[hybrid DFT (HSE06)] LaCu₃ (#194): volume = 19 Å³/atom
[DFT (r2SCAN)] NpN (#225), (001) surface, thickness t = 9.6 Å (remark: doubtful: it includes the strain energy of another functional's geometry): surface energy = 1.1 J/m2
[DFT (PBEsol)] Ti₄AlSiC₂ (#187), neutral V_Ti (site 1 of 2), 32-atom supercell: density of states within about 0.4 eV of the Fermi level = 0.427 states/eV per atom
[hybrid DFT (HSE06)] La2NiAgZn (P21/m), (010) surface, 9.0 Å film: density of states within about 0.2 eV of the Fermi level = 0.578 states/eV per atom
[HISS] cubic V₄GaSe₈, (001) surface, thickness t = 15.1 Å: magnetic moment = 0.5 μB/atom
[DFT (PBEsol)] Ba₂Ag₃GaAl₄ (#115), Cu_Ag (5-fold site), 16.7% Cu-doped (remark: doubtful: this method may have relaxed the cell to another structure than the given one): density of states within about 0.4 eV of the Fermi level = 0.582 states/eV per atom
[WC] NbRhAu (#107), (110) surface, thickness t = 9.5 Å (remark: doubtful: it includes the strain energy of another functional's geometry): surface energy = 1.7 J/m2
[DFT (PBEsol)] Y₈SiBi₃Te₄ (#166), neutral Y_Te (site 1 of 2), 32-atom supercell: density of states within about 0.4 eV of the Fermi level = 0.465 states/eV per atom
[hybrid DFT (HSE06)] Sc₂Hf₃N₄ (#164), (101̄0) surface, thickness t = 5.5 Å: calculated band gap = 0.0 eV
[r²SCAN+rVV10] W2SnTe2S2Se2 (P1) (remark: doubtful: it includes the strain energy of another functional's geometry): formation energy = -0.3 eV/atom
[optPBE-vdW] Sc₅Bi₄Te (#139): density of states within about 0.4 eV of the Fermi level = 0.386 states/eV per atom
[DFT (PBEsol)] omega-phase Ti, (101̄1) surface, thickness t = 15.9 Å: surface energy = 2.2 J/m2 [measured: Ti (P63/mmc): mean surface energy 1.7 J/m²]
[r²SCAN+D3(BJ)] AgIn₃ (#187), (112̄0) surface, thickness t = 8.1 Å (remark: doubtful: the cells may differ in a second way, such as a distortion that only some of them made, so their differences needn't come from the stated change): work function = 4.1 eV
[SOGGA11] ZrAuCu (#187), Li_Cu, substitution level 1/12: density of states within about 0.4 eV of the Fermi level = 0.634 states/eV per atom
[hybrid DFT (HSE06)] Sr₂SnO₄ (#64), Ir_Sn, substitution level 1/4 (remark: doubtful): substitution energy = 3.1 eV
[rVV10] In₂Ga₂Al₃Sb₇ (#44), neutral Sb_In, 28-atom supercell: calculated gap between filled and empty levels = 0.000 eV